Computed values

formula & symmetry & method & shortest Ti nearest-neighbour distance [Å] & distance from Ti to its farthest first-shell neighbor [Å] \\
\hline
Ti2W3Ni & C2 & r2SCAN & 2.612 & 3.044 \\
Ti$_{3}$NbAl$_{8}$ & Cm, no. 8 & r2SCAN & 2.706 & 3.032 \\
TiPt2S5Se & Cm & r²SCAN+D3(BJ) & 2.336 & 2.607 \\
TiNiAl$_{6}$ & C2/m, no. 12 & r2SCAN & 2.723 & 2.832 \\
HfTi$_{2}$Se$_{6}$ & C2/m, no. 12 & r2SCAN & 2.515 & 2.600 \\